DFT results

WMo₃S₂Se₆ in Pm, monoclinic, vanadium atom occupying a molybdenum lattice site (site 2 of 3), 1 in every 6 substituted / PET-OMat-S (machine-learned potential) (remark: doubtful: it includes the strain energy of another functional's geometry) / substitutional energy -0.11 eV
Zr₃NbCu₂ in P4/mmm, tetragonal, tungsten atom occupying a niobium lattice site, 1 in every 4 substituted / PET-MAD-S 1.6 (machine-learned potential) / substitutional energy 0.13 eV
Au3Ag3In2 in P3m1, (11-20) surface, 7.4 Å film / DFT (PBEsol) / D(E) averaged from about 0.2 eV below to about 0.2 eV above EF 0.311 states/eV per atom
W₃Mo₂(010) in Fmmm, orthorhombic, d_slab = 6.7 Å / SevenNet-l3i5 (machine-learned potential) / surface energy σ 2.83 J/m^2
Cs₂KIrF₆(110) in Fm3̄m, cubic, d_slab = 12.8 Å / BLYP / IP 3.52 eV
Ta₂GaC MAX phase in P6₃/mmc, hexagonal, germanium atom occupying a carbon lattice site, 1 in every 8 substituted / mBEEF / D(E) averaged from about 0.4 eV below to about 0.4 eV above EF 0.396 states/eV per atom
W₂Se₃Te in P1, triclinic, arsenic atom occupying a selenium lattice site (site 6 of 6), 1 in every 12 substituted / r2SCAN+D3(BJ) / cell parameter a 3.362 Å / unit cell dimension b 5.811 Å / unit-cell parameter c 13.74 Å / mean dopant–neighbour distance over the 3 closest atoms 2.540 Å / relative change in mean atomic volume -0.413 %
NaMgCuF₆(112̄0) in P312, trigonal, d_slab = 5.1 Å / HSE06 hybrid DFT (remark: doubtful: the run may have ended in a false, metastable or unconverged electronic or spin state) / E_vac − E_CBM 7.04 eV
Ge₇Si₅C₂ in R3m, rhombohedral / HISS / D(E) averaged from about 0.4 eV below to about 0.4 eV above EF 0.030 states/eV per atom
Cd₅ZnSe₆ in P3m1, trigonal, neutral selenium vacancy (site 5 of 6), 36-atom simulation cell, with respect to the elemental phases / HSE06 hybrid DFT (remark: doubtful: it includes the strain energy of another functional's geometry) / ΔEf 3.15 eV
CaPb₃Ag₄Bi₄ in Cm, monoclinic / DFT (PBEsol) / D(E) averaged from about 0.4 eV below to about 0.4 eV above EF 0.284 states/eV per atom / E_mix (ref. CaAgBi and PbAgBi, both P63mc) 13.16 meV per atom
AgCr4AlS8 in F-43m, neutral Al-on-Cr antisite, 28-atom cell / r2SCAN meta-GGA (remark: not the ground state) / calculated maximum bandgap in the neighbourhood of the Fermi energy 1.120 eV / calculated occupied-unoccupied gap 1.120 eV
PdAgTl₂Cl₆ in Fm3̄m, cubic, lead atom occupying a thallium lattice site, 1 in every 8 substituted / r2SCAN+rVV10 / D(E) averaged from about 0.4 eV below to about 0.4 eV above EF 0.255 states/eV per atom
Ti₄N₅(100) in I4/m, tetragonal, d_slab = 13.2 Å / r2SCAN meta-GGA / surface energy σ 1.54 J/m^2
Y₂SiGeO₇ in P4₃, tetragonal / DFT (PBEsol) / formation energy per atom -2.99 eV/atom
layered lithium chromium oxide in R3̄m, rhombohedral, fluorine atom occupying an oxygen lattice site, 1 in every 14 substituted / mBJ (remark: not the ground state) / total magnetic moment per cell 20 μB / largest on-site spin moment 2.710 μB
Sr₃Ag₈In₃ in C2/m, monoclinic, neutral strontium vacancy (17-fold site), 28-atom supercell / HSE03 / D(E) averaged from about 0.4 eV below to about 0.4 eV above EF 0.390 states/eV per atom
L12 Pt3In in Pm-3m, (311) surface, 4.8 Å film / DFT (PBEsol) / D(E) averaged from about 0.2 eV below to about 0.2 eV above EF 1.046 states/eV per atom
Zr6NO2 in Pnnm, (001) surface, 9.7 Å film / MACE-MPA-0 (machine-learned potential) / surface energy σ 1.53 J/m^2
Rb₂YScS₄(112̄0) in P3̄m1, trigonal, d_slab = 5.9 Å / r2SCAN meta-GGA / surface energy σ 0.67 J/m^2
Cs₂HfF₄Cl₂ in C2/m, monoclinic, neutral chlorine vacancy, 36-atom supercell / GW (G0W0 from r2SCAN) / calculated maximum bandgap in the neighbourhood of the Fermi energy 4.537 eV / calculated occupied-unoccupied gap 3.355 eV
YScO₂ in R3̄m, rhombohedral, neutral scandium vacancy, 28-atom simulation cell, with respect to the elemental phases / MACE-MPA-0 (machine-learned potential) / ΔEf 1.02 eV
Ti₆Ta₂Mo in P3̄, trigonal / MS-PBEl / D(E) averaged from about 0.4 eV below to about 0.4 eV above EF 1.101 states/eV per atom
IrCo₂Ni(112̄0) in P6̄m2, hexagonal, d_slab = 5.2 Å / HSE03 / D(E) averaged from about 0.2 eV below to about 0.2 eV above EF 0.369 states/eV per atom / spin polarization near the Fermi level -5.56 % / largest on-site spin moment 2.250 μB
TiPt8 in I4/mmm, Au substituting for Pt (next to 11 Pt and 1 Ti), 4.17% Au / r2SCAN-L / D(E) averaged from about 0.4 eV below to about 0.4 eV above EF 0.839 states/eV per atom
TlTaSe₃ in Pnma, orthorhombic / HSE06 hybrid DFT / formation energy per atom -0.74 eV/atom
Ni₅Au₄ in I4/mmm, tetragonal / PBEsol+DMFT / highest long-lived on-site d-electron moment in the paramagnetic (PM) phase 0.409 μB / maximum short-time (τ = 0) d-shell moment 1.022 μB / quasiparticle mass renormalisation 2.729
Ti6GaC in R-3, N substituting for C, 1 in 4 / HSE06 hybrid DFT (remark: doubtful: it includes the strain energy of another functional's geometry) / substitutional energy -2.04 eV
CaSc₂In₃(101) in P4/mmm, tetragonal, d_slab = 13.6 Å / DFT (PBEsol) / electron work function 3.50 eV
Ca2Ir4ZnGa3 in P-4m2, neutral H interstitial, 40-atom cell, from the pure elements / HSE06 hybrid DFT (remark: doubtful: it includes the strain energy of another functional's geometry) / ΔEf -0.19 eV
MgY₈S₄(101) in I4/m, tetragonal, d_slab = 11.0 Å / SOGGA / electron work function 3.01 eV
Hf₁₅Te₁₀Br₂ in Cm, monoclinic, short dopant–dopant distance / r2SCAN meta-GGA / D(E) averaged from about 0.4 eV below to about 0.4 eV above EF 0.488 states/eV per atom